crystal & space group & theory & volume per atom [Å^3/atom] \\
\hline
MoAl12 & Im-3 & r2SCAN & 16.5 \\
terbium titanate (Tb2Ti2O7) & Fd-3m & r2SCAN & 11.8 \\
CsFeF4 & P4/nmm & r²SCAN+U & 16.6 \\
ordered CuIn0.5Ga0.5Te2 & I-42m & r²SCAN+rVV10 & 28.3 \\